First-principles data

We ran PBEsol on Mg2Cu4S3Te3 (space group P3m1, trigonal) and found that its E_form is -0.44 eV per atom.
When a sheet of CdCl2 is calculated with PBE, the CBM depth below vacuum is 4.16 eV.
When β-BiI (space group C2/m) (+1.5% biaxial strain in the (001) plane) is calculated with PBE+D3(BJ), the d_max from Bi to its first coordination shell is 3.138 angstrom and the out-of-plane strain normal to (001) is -1.000 %.
We ran PBE+U on CsCdMnF6 (space group Imma) and found that its a is 7.729 angstrom, its lattice parameter b is 8.104 angstrom and its lattice parameter c is 10.53 angstrom.
When SrCa2F6 (space group P-3m1, trigonal) ((0001) plane strained biaxially by -1.2%) is calculated with PBEsol, the E_strained − E_unstrained is 1.635 meV/atom and the mean in-plane normal stress in the tension-positive convention is -1.568 GPa.
We ran PBEsol on Ta3C2Si (space group P6_3/mmc, hexagonal) ((0001) plane strained biaxially by -1%) and found that its electronic DOS in a window of about ±0.4 eV centered on the Fermi energy is 0.418 states/eV per atom, its E_strained − E_unstrained is 2.028 meV/atom and its mean in-plane normal stress in the tension-positive convention is -2.896 GPa.
We ran PBEsol+D3(BJ) on kyawthuite (BiSbO4) ([010], [001] shear strain component = +1.2%) and found that its me* is 0.72 m0.
When fluorite-type CoSi2 (space group Fm-3m) (-2% biaxial strain in the (001) plane) is calculated with RPBE (remark: without LO-TO splitting), the highest-frequency Γ mode without LO–TO splitting is 352 cm^-1.